Within PBE+D3(BJ), a freestanding sheet of 1T-TiSe2 (2 layers thick) is found to have a cleavage energy E_cl of 0.59 J/m².

The neutral hydrogen interstitial (H(i)) in ordered MgS0.5Se0.5 (R3m, #160) (supercell size: 32 atoms) was studied in DFT-LDA, where its net spin magnetisation per cell equals 1 μB and its maximum spin magnetic moment on a single atom equals 0.245 μB.

Within DFT (PBEsol), a (010)-oriented TiSi surface (Cmmm, #65) (d_slab = 16.7 Å) is found to have a near-Fermi-level density of states (DOS, window half-width ≈ 0.2 eV) of 0.670 states/eV per atom.

KCs3P2O6F2 (Pmn21, #31) was studied in r2SCAN meta-GGA (remark: doubtful), where its m_h* (harmonic average over directions) equals 6.243 m_e.

Within DFT (PBE), Nb3Hf2CN4 (Immm, #71) is found to have a crystal density of 10.34 g/cm^3, a ⟨d_NN⟩ of 2.221 angstrom, an a of 3.168 angstrom, a unit-cell parameter b of 4.447 angstrom, a unit-cell edge length c of 16.04 angstrom and an average distance between Hf and its 6 nearest neighbours of 2.235 angstrom.

Within DFT (PBE), a (110)-oriented BiAgO2 surface (Pmc21, #26) (d_slab = 3.5 Å) is found to have a valence band maximum below the vacuum level of 3.94 eV.

Within DFT-LDA, NbTaLi2N4 (C2/m, #12) is found to have an a of 10.04 angstrom, a unit-cell parameter b of 3.053 angstrom, a unit-cell edge length c of 5.287 angstrom, a crystal density of 7.153 g/cm^3, a ⟨d_NN⟩ of 2.116 angstrom and an angle β between the conventional lattice vectors a and c of 100.1 degrees.

Measurements on WTe2 (orthorhombic, Pmn21) find a density of 9.43 g/cm³ (298 K). 2H-WTe2 was studied in rev-vdW-DF2, where its a equals 3.536 angstrom, its unit-cell edge length c equals 14.12 angstrom, its crystal density equals 9.535 g/cm^3, its ⟨d_NN⟩ equals 2.737 angstrom and its mean interlayer spacing ⟨d⟩ equals 7.062 angstrom.

Within DFT-LDA, the (0001) surface of Fe2Ni (P-3m1) (12.1 Å film) is found to have an electron work function of 3.86 eV.

a (100)-oriented Be2CaGe2 surface (P4/nmm, #129) (d_slab = 6.0 Å) was studied in PBEsol+D3(BJ), where its electron work function equals 4.19 eV.

The neutral lithium interstitial (Li(i)) in Cu2SrO3 (Cmmm, #65) (36-atom cell, μ_i = μ_i(pure element)) was studied in DFT (PBEsol), where its energy of formation equals -1.37 eV.

Within HSE06@PBE, YBiCl6 (P4/mmm) is found to have a calculated band gap E_g of 3.28 eV.

The (110) surface of Mg2PdZn (P4/mmm) (9.1 Å film) was studied in DFT (PBEsol), where its electron work function equals 4.01 eV.

Within PBE+D3(BJ), a freestanding sheet of PtSnS4 (C2/m, #12) (layer count 1) is found to have a ⟨d_NN⟩ of 2.445 angstrom, an out-of-plane distance between the outermost atoms of 3.021 angstrom, an a of 3.603 angstrom and a unit-cell parameter b of 12.40 angstrom.

A germanium atom occupying a silicon lattice site (GeSi) in MoTiSi (Ima2, #46) (1/8 substitution) was studied in r2SCAN meta-GGA, where its near-Fermi-level density of states (DOS, window half-width ≈ 0.4 eV) equals 0.703 states/eV per atom.

a (001)-oriented Cu3Co surface (Cmcm, #63) (d_slab = 5.3 Å) was studied in DFT (PBE), where its net magnetization equals 0.43 Bohr magnetons per atom.

HfSnSiO6 (P2, #3) was studied in MACE-MPA-0 (machine-learned potential), where its mean atomic volume equals 20.2 Å3/atom.

Within DFT (PBEsol), AlGaInP3 (Cm, #8) (at a (100) biaxial strain of +1.6%, indices referred to the ordered structure's axes) is found to have a calculated width of the largest electronic gap close to E_F of 1.391 eV and a calculated electronic gap between occupied and empty levels of 1.391 eV.

The (100) surface of CoNiAl2 (I4/mmm) (6.1 Å film) was studied in DFT (PBE), where its surface formation energy equals 1.75 J/m².

Within DFT (PBEsol), a (0001) film of Cu (about 8 Å thick, with Rh for the outermost Cu) is found to have an electron work function of 5.59 eV.

Within DFT (PBEsol), a (11-20)-oriented InGa2AsSb2 surface (P3m1, #156) (d_slab = 6.5 Å) is found to have a ⟨d_NN⟩ of 2.593 angstrom, a film thickness measured between the outermost atomic centers of 5.223 angstrom and a smallest interatomic separation of 2.462 angstrom.

Within DFT (PBEsol), a (10-10)-oriented hcp Pd surface (d_slab = 14.1 Å) is found to have a near-Fermi-level density of states (DOS, window half-width ≈ 0.2 eV) of 2.216 states/eV per atom.

a (010)-oriented CuSr2O3 surface (Immm, #71) (d_slab = 4.0 Å) was studied in DFT (PBEsol), where its electron work function equals 3.11 eV.

Within PBE+D3(BJ), a neutral vacancy on the arsenic sublattice (VAs) (site 2 of 3) in ordered InP0.25As0.75 (P3m1, #156) (32-atom cell, μ_i = μ_i(pure element)) (remark: doubtful: it includes the strain energy of another functional's geometry) is found to have an energy of formation of 2.49 eV.

a (010)-oriented Al3GaIn2P3As3 surface (Cm, #8) (d_slab = 6.1 Å) was studied in PBEsol+D3(BJ), where its CBM depth below vacuum equals 4.75 eV.

Within PBE0@PBE, a (11-20)-oriented PbCaTe2 surface (R-3m, #166) (d_slab = 6.8 Å) is found to have a calculated band gap E_g of 1.61 eV.

Within PET-OMat-S (machine-learned potential), a neutral niobium-on-tantalum antisite defect (NbTa) in ordered Ta0.5Nb0.5S2 (P-6m2, #187) (24-atom cell, μ_i = μ_i(pure element)) (remark: doubtful: it includes the strain energy of another functional's geometry) is found to have an energy of formation of 0.09 eV.

The (100) surface of Co2ZrSi2 (I4/mmm) (7.4 Å film) was studied in r2SCAN meta-GGA, where its near-Fermi-level density of states (DOS, window half-width ≈ 0.2 eV) equals 0.900 states/eV per atom.

Sr6N2BiSb (Fm-3m, #225) was studied in DFT (PBE), where its Hill shear modulus equals 37.38 GPa, its E_VRH equals 87.70 GPa, its frequency of the highest optical mode at Γ in the computed cell equals 367.3 cm-1, its mixing energy relative to Sr3NSb and Sr3NBi in the Pm-3m structure equals 0.682 meV/atom, its Poisson's ratio from the Hill-averaged bulk and shear moduli equals 0.173 and its longitudinal acoustic velocity (polycrystalline average) equals 4.299 km s⁻¹.

Within PET-OMat-S (machine-learned potential), a neutral silicon-on-sulfur antisite defect (SiS) in Ag2MgSiS4 (I-4, #82) (32-atom cell, μ_i = μ_i(pure element)) is found to have an energy of formation of 3.42 eV.

Ga substituting for Sn in ZrSnSe4 (P-3m1) (1 in 4) was studied in r2SCAN+D3(BJ) (remark: doubtful: the moment doesn't fit the electron count, so bands are partly filled on this k-mesh), where its net spin magnetisation per cell equals 0.882 μB and its maximum spin magnetic moment on a single atom equals 0.076 μB.

Sn2Hf2Se3S5 (Cm, #8) was studied in MACE-MPA-0+D3(BJ) (machine-learned potential), where its E_f equals -1.04 eV/atom.